First-principles data

Within PBEsol+SOC, CsCrTe2 (cesium chromium telluride) (C2/m, no. 12) is found to have a net spin moment of 0.8 μB/atom.

The (110) surface plane of intermetallic MnFe2Pt2Ni (P4/mmm, no. 123) (film 7.6 angstroms in thickness) was studied in r²SCAN (remark: not the ground state), where its net spin moment equals 2.0 μB/atom.

Within r²SCAN, the (101) surface plane of SrMnSb2 (strontium manganese antimonide) (P4/nmm, no. 129) (film 4.1 angstroms in thickness) (remark: not the ground state) is found to have a net spin moment of 1.0 μB/atom.

The (100) surface plane of VSiSb (P4/nmm, no. 129) (film 7.0 angstroms in thickness) was studied in HSE06, where its net spin moment equals 0.3 μB/atom.